DFT results

Crystal & System & Theory & Remark & Result \\
\hline
Si & Au-C pair (Au$_{\mathrm{Si}}$–C$_{\mathrm{i}}$), N↑ − N↓ equivalent to 1 μB at q = 0 and 0 μB at q = -1 & r²SCAN & the spin is unsure; the same atoms are lower as another defect; may be a broken-symmetry spin state; such values missed their lab check & relaxation energy in charge state 0, from the equilibrium geometry of charge state -1 0.06 eV; Huang–Rhys factor S for relaxation in charge state 0 from the geometry of charge state -1 2.8; energy of the effective phonon mode at charge 0, 1D configuration coordinate for the 0/-1 transition 21 meV; relaxation energy in charge state -1, from the equilibrium geometry of charge state 0 0.06 eV; Huang–Rhys factor S for relaxation in charge state -1 from the geometry of charge state 0 2.9; energy of the effective phonon mode at charge -1, 1D configuration coordinate for the 0/-1 transition 22 meV \\
sapphire (Al$_2$O$_3$) & Ni in an interstitial position, N↑ − N↓ equivalent to 2 μB at q = +2 and 1 μB at q = +1 & HSE06 & such values missed their lab check & relaxation energy in charge state +2, from the equilibrium geometry of charge state +1 1.53 eV; Huang–Rhys factor S for relaxation in charge state +2 from the geometry of charge state +1 20; energy of the effective phonon mode at charge +2, 1D configuration coordinate for the +2/+1 transition 70 meV; relaxation energy in charge state +1, from the equilibrium geometry of charge state +2 1.53 eV; Huang–Rhys factor S for relaxation in charge state +1 from the geometry of charge state +2 20; energy of the effective phonon mode at charge +1, 1D configuration coordinate for the +2/+1 transition 68 meV \\
monoclinic HfO$_2$ & C-vacancy pair (C$_{\mathrm{O}}$–V$_{\mathrm{O}}$), O sites: CN = 4 to Hf, d$_{avg}$ = 2.20 Å, and CN = 3 to Hf, d$_{avg}$ = 2.08 Å, M = 0 μB (q = +2), 1 μB (q = +1), metastable at q = +2 & r²SCAN & one charge is never the lowest (negative U); a lower electronic state was found; such values missed their lab check & relaxation energy in charge state +2, from the equilibrium geometry of charge state +1 1.20 eV; Huang–Rhys factor S for relaxation in charge state +2 from the geometry of charge state +1 37; energy of the effective phonon mode at charge +2, 1D configuration coordinate for the +2/+1 transition 28 meV; relaxation energy in charge state +1, from the equilibrium geometry of charge state +2 3.16 eV; Huang–Rhys factor S for relaxation in charge state +1 from the geometry of charge state +2 97; energy of the effective phonon mode at charge +1, 1D configuration coordinate for the +2/+1 transition 31 meV \\
alpha-quartz SiO$_2$ & Al-F pair (Al$_{\mathrm{Si}}$–F$_{\mathrm{i}}$), N↑ − N↓ equivalent to 1 μB at q = +1 and 0 μB at q = 0 & HSE06 & the same atoms are lower as another defect; from an extrapolated curve; such values missed their lab check & relaxation energy in charge state +1, from the equilibrium geometry of charge state 0 0.84 eV; Huang–Rhys factor S for relaxation in charge state +1 from the geometry of charge state 0 21 \\